Computed values

When Eu3Pd4Si4 (Immm, #71) is calculated with DFT-r2SCAN, the theoretical energy gap is 0.0 eV.
We ran DFT-r2SCAN on LiSc2Si2 (P4/mbm, #127) and found that its shear elastic modulus is 52 GPa and its tensile modulus is 128 GPa.